Computed values

## HCN* dissociation to CN* + H* at the (211) surface of iridium
optB88-vdW//rev-vdW-DF2 results
remark: the same calculation in rev-vdW-DF2 missed its lab check
activation barrier from the adsorbed reactant: 0.68 eV
energy of the transition state relative to the gas-phase reactant: -1.24 eV

## pristine (010) facet of Pnma NiSi (smallest lattice constant b), surface Ni atom (bonded to 6 Si, and to Ti of the adsorbate; 1.2 Å below the adsorbate-free surface's top heavy atom; one of 2 alike) beside reacted TiCl4 (split into Cl3Ti (on Ni and Si) and Cl (on Si)), coverage 0.89 per nm²
r²SCAN ΔSCF on r²SCAN+rVV10 geometries results
remark: its lab check passed, but had no case like this; the thin slab distorts; the surface is metastable, as it has a lower form; its calibration, in a metal, may not carry over; other products may be lower
core-level Ni 2p3/2 binding energy (from the Fermi level, calibrated to one measured line): 853.24 eV

## gallium phosphide (GaP), C at an interstitial site, in the growth that favours it most, with chemical potentials relative to the elements of 0 eV for C
r²SCAN with HSE06 band edges results
remark: a lower state may be missing; not checked against measurements
formation energy with Fermi level at valence band top (charge +2): 3.84 eV
formation energy with Fermi level at valence band top (charge +1): 3.78 eV
formation energy with Fermi level at valence band top (charge 0): 4.72 eV
formation energy with Fermi level at valence band top (charge -1): 6.19 eV
formation energy with Fermi level at valence band top (charge -2): 8.39 eV
formation energy with Fermi level in mid gap: 4.72 eV

## a (110) superlattice of rock-salt MgO and BeO, 2 and 1 cation planes in turn, stress-free, space group P21/m, pseudocubic axes a ≤ b
LDA results
remark: the same calculation in r2SCAN+rVV10 missed its lab check
soft-mode frequency along a: 411 cm-1
soft-mode frequency along b: 411 cm-1
soft-mode frequency along c: 300 cm-1
soft-mode share of the ionic permittivity along a: 0.28
soft-mode share of the ionic permittivity along b: 0.28
soft-mode share of the ionic permittivity along c: 0.14

## nitrogen–aluminum neutral-atom pair in isolation, lowest electronic state found, the interaction energy over the bare nuclei's repulsion
scalar-relativistic r²SCAN results
remark: not checked against measurements
screening function (0.07 Å apart): 0.629
screening function (0.1 Å apart): 0.533
screening function (0.125 Å apart): 0.468
screening function (0.15 Å apart): 0.415
screening function (0.2 Å apart): 0.335
screening function (0.25 Å apart): 0.275

## porous organosilicate glass (SiCOH) with two methyl groups to three Si (modelled as Si27C18O45H54), reaction Si-O + H2O → Si-OH + H-O of one molecule with one Si-O bond, at one 1.63 Å bond picked as typical, with the attacked Si bonded to 3 O and 1 C, and the leaving O to 2 Si at an angle of 133° to the bond
rev-vdW-DF2 on r²SCAN+rVV10 geometries results
remark: not checked against measurements; the glass is a bond-switching model
energy of the molecule beside the bond before it reacts (relative to the free gas and the empty glass): -0.28 eV

## amorphous Al$_2$O$_3$/amorphous In$_3$GaZn$_2$O$_8$ heterostructure, Zn atom (bonded to 3 O at 1.86 to 2.05 Å; 2.5 Å from the defect's centre; 1.9 Å into the amorphous In3GaZn2O8 from the interface) at an O vacancy with added F (charge +1; 2.6 Å into the amorphous In3GaZn2O8 from the interface) in a stack
HSE06 ΔSCF results
remark: atoms' shifts narrowly missed their lab check; one small model of the interface
core-level Zn 2p binding-energy shift (relative to the same atom without the defect): 0.72 eV

## gas-phase reaction Li(OMe) → LiH + HCHO
r²SCAN-D4//PBE0-D3(BJ) results
remark: not checked against measurements
reaction enthalpy at 298 K: 236.1 kJ/mol

## splitting of surface-bound CH$_3$C(CH$_2$)(CH$_3$)N into surface-bound CH$_3$C(CH$_2$)CH$_3$ and one nitrogen adatom on the molybdenum/silicon-terminated (110) face of tetragonal MoSi$_2$
harmonic transition-state theory on RPBE//rev-vdW-DF2 results
log10 of the forward rate constant in s⁻¹ (200 °C): 7.6
log10 of the forward rate constant in s⁻¹ (300 °C): 8.6
log10 of the forward rate constant in s⁻¹ (400 °C): 9.3
log10 of the backward rate constant in s⁻¹ (300 °C, per site at unit coverages): 7.3

## reaction H2* + Br* → HBr* + H* on Si-terminated C54-TiSi2(111)
RPBE//rev-vdW-DF2 results
remark: DFT didn't follow the whole path
activation barrier from the separately adsorbed reactants: 0.97 eV

## an isolated pair of neutral Sn and Hg atoms, lowest electronic state found, relative to the separate atoms
scalar-relativistic ωB97M-V results
remark: not checked against measurements
interaction energy (0.4 Å apart): 8679.1 eV
interaction energy (0.45 Å apart): 6062.3 eV
interaction energy (0.5 Å apart): 4386.0 eV
interaction energy (0.6 Å apart): 2464.9 eV
interaction energy (0.7 Å apart): 1428.1 eV
interaction energy (0.8 Å apart): 851.1 eV

## self-trapped holes (peroxide, charge state +2) in amorphous In-Ga-O (In:Ga = 1:2), on atoms within a few Å of an O site at the top of the valence band, originally bonded to Ga at 1.80 Å, In at 2.13 Å, In at 2.20 Å
HISS results
remark: a learned potential made the glass; not checked against measurements, and a related check on crystals missed; one site in one model
transition level below conduction band (+2/0): 2.20 eV
transition level above valence band (+2/0): 1.68 eV

## fluorite ceria, W at an interstitial site
G0W0 from r²SCAN + r²SCAN relaxation energies results
remark: a lower state may be missing; spin-orbit coupling matters here, and is left out; less sure for a partly filled d or f shell; r2SCAN misplaces the host's 4f levels; a charge may not be stable; the host's gap may be too narrow; not converged with the cell's size; not checked against measurements
transition level above valence band (+3/+2): 1.83 eV

## process e⁻ + InCl(NH$_2$) → InCl + NH$_2$⁻ (dissociative attachment, gas phase)
r²SCAN-D4//ωB97X-D3(BJ) results
remark: not checked against measurements
thermochemical threshold energy at 0 K: 0.44 eV

## clean (0001) surface of cobalt, etch step Cl2(g) → 2 Cl (each on 3 Co) (Cl2 breaking its Cl-Cl bond), 0.84 nm² cell
rev-vdW-DF2//r²SCAN+rVV10 results
remark: not checked against measurements
reaction energy (from the separated reactants to the product): -4.66 eV

## Cl replacing O in the TiN(001)/m-HfO$_2$(010)/TiN(001) stack with 7.5 additional O per square nanometre, 9.6 Å from the electrode's outer plane at interface 1, in the monoclinic HfO2, at a site bonded to 3 Hf, 9.4×10¹³ per cm²
r2SCAN results
remark: one site in one model; not checked against measurements
formation energy at the electrode's Fermi level (against Cl2 molecules and O2 molecules): 4.60 eV

## copper (Cu) in Fm$\bar{3}$m, substitutional S on the Cu site at the (111) intrinsic stacking fault
RPBE on r²SCAN geometries results
remark: not checked against measurements
segregation energy (on the site nearest the fault plane, negative if bound): -0.112 eV

## a 5-atom Ta cluster on Mo(110), lowest heaped or upright form
r²SCAN+rVV10 results
shortest Ta-Ta distance within the cluster: 2.48 Å
shortest distance to a surface Mo atom: 2.44 Å
net Bader charge on the cluster: 0.87 e
net Hirshfeld spin moment on the cluster: 0.0 μB
adhesion energy against the free cluster frozen in this shape (positive if bound): 19.96 eV

## MgF$_2$ bulk phase in P42/mnm, etch reaction MgF2(s) + 2 CH4(g) → Mg(CH3)2(g) + 2 HF(g)
rev-vdW-DF2//r²SCAN+rVV10 results
remark: only r2SCAN+rVV10 has a lab check's verdict
overall reaction energy per atom removed: 7.94 eV

## gas-phase dissociative ionization e⁻ + Al(allyl)3 → Al(allyl)2⁺ + allyl + 2 e⁻
PBE0-D3(BJ)//ωB97X-D3(BJ) results
remark: not checked against measurements
thermochemical threshold energy at 0 K: 8.40 eV

## RhSi(011) surface process RhCl3* + SiH3* → RhCl2* + SiH3Cl* (terminating layer Si, MnP-type crystal, axis order b < a < c)
RPBE//rev-vdW-DF2 results
remark: further bonds break past the saddle
activation barrier from the separately adsorbed reactants: 0.27 eV

## the gas-phase dissociative ionization e⁻ + c-C4H2F4 → C4HF4⁺ (SMILES FC1(F)[C]=CC1(F)F) (rearranged) + H + 2 e⁻, parent molecule: 3,3,4,4-tetrafluorocyclobutene
CCSD(T)//ωB97X-D3(BJ) results
thermochemical threshold energy at 0 K: 12.78 eV

## bare Ru(0001), reaction [C5H6O2]H* + TiCl4 → [C5H6O2]TiCl3* + HCl at a full inhibitor layer of acetylacetone (enol) (bound by Hacac → C5H7O2* + ½ H2; 2.5 per nm²), 1.57 nm² cell
r²SCAN+rVV10 results
remark: not checked against measurements; the top may be a constrained point on the way into the layer
transition-state energy (relative to the separated reactants): -0.54 eV

## N-doped 4H-SiC (P6₃mc, 0.781% of C sites substituted, 3.8×10²⁰ cm⁻³), periodic array of neutral dopants, site beside 4 Si (hexagonal), at the undoped r2SCAN lattice, site symmetry 3m, no spin-orbit coupling
r2SCAN results
remark: the same calculation in HSE06 missed its lab check; another form is close in energy, and other methods may prefer it
optical effective mass along c (undoped host with as many electrons in rigid bands): 0.450 m_e
optical effective mass perpendicular to c (undoped host with as many electrons in rigid bands): 0.389 m_e

## a-InGaZnO$_4$ (cooling rate 270 K/ps), Ga atom (bonded to 4 O at 1.80 to 1.91 Å), defect-free, quenched sample 2
r²SCAN with semicore states results
remark: such values missed their lab check; a learned potential made the glass
quadrupole coupling C_Q of ⁷¹Ga: 21.7 MHz

## polar Pca2₁ phase of Hf$_{0.5}$Zr$_{0.5}$O$_2$ with 6.25 cat.% Y and compensating vacancies on 1.56% of O sites, (001) film at +2% biaxial strain, one quasi-random Hf15Zr15Y2O63 cell, single domain, axis 1 the long one and 3 along the polarization as counted from fluorite
PBEsol results
remark: not checked against measurements
elastic constant C44: 76 GPa
elastic constant C55: 60 GPa
elastic constant C66: 92 GPa

## bare α-Al2O3(0001), ordered monolayer of the thiol C10H5F17S (R-SH → RS* + H*, R = 1H,1H,2H,2H-perfluorodecyl, H* on a surface anion)
BEEF-vdW on rev-vdW-DF2 geometries results
remark: not checked against measurements; a small difference, which magnifies errors; at one density or more, a surface atom has sunk, which raises the work function, and another form may be as low
reaction energy per added molecule (on going from 2.04 to 2.56 per nm², negative if favourable): -0.5 eV

## fluorinated wz-ZnO(10$\bar{1}$0), 11.9 F nm⁻², ligand transfer F* + AlCl3 → Cl* + AlFCl2, which hands Cl to a top Zn atom (originally bonded to 4 F and 1 O), 1.34 nm² cell
HSE06-D3(BJ)//r²SCAN+rVV10 results
remark: not checked against measurements; a ligand has nearly transferred in the adsorbed state; the surface is metastable, as it has a lower form
adsorption energy before reaction (negative if bound): -2.08 eV

## Si(110), with one H on each top Si atom, etch step (*Si)(*SiH)2Si(OH) + H2O(g) + NH3(g) → (*Si)(*SiH)Si(OH)2 + *SiH2 + NH3(g) (H2O breaking the Si-Si chain bond, with NH3 as the proton's relay), 1.25 nm² cell
HSE06-D3(BJ)//r²SCAN+rVV10 with a CCSD(T) cluster correction results
remark: not checked against measurements
co-adsorption energy of both molecules before reaction (negative if bound): -0.81 eV
reaction energy (from the separated reactants to the separated products): 0.21 eV
reaction energy (from the separated reactants to the adsorbed products, before desorption): -0.26 eV
desorption energy of the gaseous product: 0.48 eV

## one platinum atom on free-standing monolayer 1H-WSe$_2$ with a vacancy of one tungsten and all its six selenium neighbours, where it lands
r²SCAN+rVV10 results
remark: this method missed its lab check
distance from the sheet's mid-plane: 0.01 Å

## 4H-silicon carbide, Cu substituting for Si, on the hexagonal site of Si, net spin 1 μB at charge -2 and 0 μB at charge -3
HISS results
remark: this method missed its lab check
transition level above valence band (-2/-3): 3.08 eV
transition level below conduction band (-2/-3): 0.60 eV

## La2Zn5Sn in Cmcm, r2SCAN structure, axes a < c < b
r2SCAN results
product ρλ of resistivity and mean free path (constant mean free path, along a): 18.1 ×10⁻¹⁶ Ω m²
product ρλ of resistivity and mean free path (constant mean free path, along b): 45.9 ×10⁻¹⁶ Ω m²
product ρλ of resistivity and mean free path (constant mean free path, along c): 29.8 ×10⁻¹⁶ Ω m²
product ρλ of resistivity and mean free path (constant mean free path, from the conductivity's mean over directions): 27.1 ×10⁻¹⁶ Ω m²